DFT results

Task: estimate the SevenNet-l3i5 (machine-learned potential) result for KNaBi2Hf4O12 (Pmm2).
Answer: V/N 14 Å³/atom